Calculations on Sn8GePb7 (space group P-4) (pressurized to 1 GPa) with MACE-MPA-0 (machine-learned potential) yield a volume of 36.7 Å³ per atom.
Calculations on Zn5Se4Te (space group P3m1) with Stillinger-Weber (force field) yield a lowest optical phonon at the zone centre (negative if imaginary) of 20.94 cm⁻¹.
With HSE06, we obtain for MgY2Zn2Cd2 (space group P1) (remark: doubtful: it includes the strain energy of another functional's geometry) an energy relative to the C2/m order of 9.612 meV/atom.
With r²SCAN, we obtain for SrPd3Au2 (space group P6/mmm) a density of states within about 0.2 eV of the Fermi level of 0.499 states/eV per atom.
Calculations on Au2HgSiSSe3 (space group Cm) with HSE06 (remark: doubtful: it relaxed to a cell whose proportions differ from the given one's by over 8%) yield a calculated smallest direct gap of 1.631 eV and a hole mass (harmonic mean over directions) of 0.497 m_e.
Calculations on Ti6CuP2 (space group P-62m) with PBEsol yield a formation energy of -0.77 eV per atom.
With PBEsol, we obtain for TiMnIrRu (space group P4/nmm) a magnetic moment of 1.00 μB per atom.
Calculations on Ga2Al3O8 (space group C2/m) with r²SCAN yield a lattice constant a of 9.745 Å, a lattice constant b of 5.712 Å, a lattice constant c of 4.898 Å, a density of 4.569 g/cm³, a mean distance to the nearest neighbour of 1.859 Å and a β of the conventional cell of 111.8 °.
Calculations on TaAu (space group P4/mmm) with HSE06 yield an elastic Debye temperature of 278.9 K.
Calculations on MgIr2Sn2 (space group Pmmn) with MS1 (remark: doubtful: it includes the strain energy of another functional's geometry) yield a formation energy of -0.35 eV per atom.
With HSE06, we obtain for Mn3GaVSe8 (space group R3m) (-0.5% biaxial strain in the (0001) plane) (remark: doubtful) a calculated band gap of 0.00 eV.
Calculations on HgZn3S4 (space group P3m1) (+2% biaxial strain in (0001), no Poisson relaxation) with evGW0@r2SCAN yield a calculated smallest direct gap of 1.980 eV.
With HSE06, we obtain for B4BiAsSb2 (space group Amm2) (remark: doubtful: it includes the strain energy of another functional's geometry) a formation energy of 0.39 eV per atom.
With LDA, we obtain for La4In5S13 (space group Pbam) a formation energy of -1.45 eV per atom.
With r²SCAN, we obtain for MnIn2 (space group P4/mmm) a formation energy of -0.04 eV per atom.
Calculations on MgCd2Zn2O5 (space group Cm) with PBEsol yield a formation energy of -1.50 eV per atom.